r²SCAN gives a Zn atom (bonded to 3 O and 1 H; to 4 O without the defect; 1.76 Å from the defect) at an O vacancy holding one H (charge -1; as H on metal; the missing O was bonded to 1 In, 1 Ga and 1 Zn; nearest metals Ga at 1.8 Å, Zn at 2.1 Å, In at 2.3 Å, Zn at 2.9 Å and Zn at 3.2 Å) in low-density a-InGaZnO4 (ρ = 5.24 g/cm³) (remark: such values missed their lab check; a learned potential made the glass; it may ionize in a larger cell; metals trap two of the electrons, and in HSE06 such forms are almost never as stable as charge +1) a ⁶⁷Zn quadrupolar coupling constant C_Q of 24.1 MHz and a quadrupolar asymmetry of 0.28.